Al₂B (space group No. 10) was studied in r²SCAN, where its crystal density equals 2.79 g/cm^3, its energy relative to competing phases equals 45 meV/atom, its E_coh equals 4.44 eV/atom and its density of states at the Fermi level equals 0.26 per eV per atom.

Within r²SCAN+D4, BiSe₂ (space group No. 12) is found to have a crystal density of 6.83 g/cm^3 and an energy relative to competing phases of 36 meV/atom.

Within r²SCANh, Ba2Co2O5 (space group P21) is found to have a largest atomic magnetic moment of 2.70 Bohr magnetons, a saturation magnetic polarisation Js of 0.00 T and an energy gain of the FM state over the most stable alternative spin configuration of -185 meV per magnetic atom.

KYGe2 (space group Cmcm) (no spin) was studied in r²SCAN, where its cell volume per atom equals 28 Å3/atom.

SrLa3SbSe4 (space group Pnma) was studied in r²SCAN, where its cell volume per atom equals 33 Å3/atom.

Within r²SCAN, Mn₄C₃N (space group No. 187) is found to have a B0 of 385 GPa.

MoK₃O₅ (space group No. 87) was studied in DD-r²SCANH with spin-orbit coupling, where its DD-r2SCANH minimum direct gap minus fundamental gap equals 0.00 eV.

Within r²SCAN+rVV10, BiB₃O₆ (space group No. 5) is found to have a magnetization M of 0.0 μB per atom.